Simulation summary

ordered MoS0.75Te1.25 (#8), -3.6% uniaxial strain along [010] | r2SCAN+rVV10 | theoretical smallest direct gap: 0.933 eV
RbAgIn2Br8 (#2) | GLLB-SC | theoretical smallest direct gap: 2.188 eV
ordered Ta1.5Nb0.5O5 (#6), +3% shear strain between [100] and [001] | HSE06@PBE | theoretical smallest direct gap: 4.676 eV
Cd2MgS3 (I-4m2) | HSE06@PBE | theoretical smallest direct gap: 2.710 eV